Computed values

U5ON3 (P21/m), species: Zr, start: crystal by r2SCAN (remark: the crystal is unstable) -> energy given off on taking up solid Zr 1.42 eV per Zr atom